First-principles data

With binary-encounter-Bethe (BEB) theory on Hartree-Fock orbitals with an ωB97M-V threshold, we obtain for gaseous Al(CH2tBu)Cl2 (name: dichloro(neopentyl)aluminium) (remark: this method missed its lab check) a peak electron-impact TICS of 21.4 Å². Calculations on the aqueous conversion of [Co(C3H2O4)(OH)(H2O)3] (octahedral, singlet, ligand bound by 2 carboxyl O) to [Co(C3H2O4)(OH)(H2O)3] (octahedral, quintet, ligand bound by 2 carboxyl O) (ligand, in any protonation state: malonate) with ωB97M-V/SMD//B3LYP-D4 with no outer waters (remark: not checked against measurements) yield a ΔG° at 25 °C of 23.1 kJ/mol. Calculations on substitutional Zn on the W site in hexagonal WC (tungsten carbide) (#187) (rich limits set by the pure elements or spontaneous vacancies, ignoring other compounds) with RPBE on r²SCAN geometries (remark: not checked against measurements) yield a solution energy of Zn under W-rich conditions, relative to bulk Zn of 4.67 eV and a solution energy of Zn under C-rich conditions, relative to bulk Zn of 4.26 eV. Calculations on free-standing TiO2 in the rutile structure (P42/mnm, (110) slab, thickness = 6 cation layers) (2×1 cell, bare, doped with 2 Dy for Ti and 1 O vacancy per 38 Å² cell, dopants in the outermost cation layer) with r²SCAN on r²SCAN+rVV10 geometries (remark: the same calculation in r2SCAN+rVV10 missed its lab check; includes a lasting rearrangement of the host) yield an E_seg(Dy) vs. slab center, negative means segregation is favored of -0.406 eV per Dy. Calculations on the gas-phase protolysis Al(CH3CH(CH3)O)(CH3)2 + PH3 → Al(CH3)2(PH2) + CH3CH(CH3)OH with transition-state theory with Eckart tunneling on PW6B95-D3(BJ)//ωB97X-D3(BJ) (remark: the same calculation in ωB97M-V missed its lab check on rates) yield a common logarithm of the high-pressure limiting rate coefficient in cm³ molecule⁻¹ s⁻¹ at 100 °C of -24.5, a common logarithm of the high-pressure limiting rate coefficient in cm³ molecule⁻¹ s⁻¹ at 200 °C of -22.3, a common logarithm of the high-pressure limiting rate coefficient in cm³ molecule⁻¹ s⁻¹ at 300 °C of -20.8 and a common logarithm of the high-pressure limiting rate coefficient in cm³ molecule⁻¹ s⁻¹ at 400 °C of -19.7. With PBEsol (partly with r²SCAN force constants) + T-matrix and Boltzmann transport, we obtain for C on N's site in wurtzite AlN (P63mc) (charge +5, C relaxed off the site, like an interstitial beside a vacancy, no free-carrier scattering, 1e20 defects/cm³, averaged over directions) (remark: the same calculation in r2SCAN missed its lab check on dopants that give free carriers; the defect's scattering is probably a little low) a lattice thermal conductivity κ_L at 300 K including only the force-constant perturbation of the defect of 84.2 W m⁻¹ K⁻¹. Calculations on the band of the Sn-B stretch of BH2 bonded to Si and Sn (one mode per cell) at the reacting site after the step BH3(g) → BH2* + H* (at the two atoms of one dimer (bare Si and bare Sn)) on bare Si(001) slab with the (2×1) reconstruction (2.4 nm² cell) with PBEsol (remark: the product may have lower forms) yield a bond length averaged over the stretching bonds of 2.193 angstrom. With r²SCAN, we obtain for oxygen-deficient, lanthanum-doped HfO2 in the polar Pca21 structure (compensating vacancies on 3.12% of O sites, dopants on 12.5% of cation sites and filling adjacent cation layers one by one along the c axis) (stress-free, Hf28La4O62 cell, lowest unconstrained path found for polarization reversal in 32 formula units) (remark: not checked against measurements; the polar phase is strongly distorted) a polarization switching barrier of 98.8 meV per formula unit.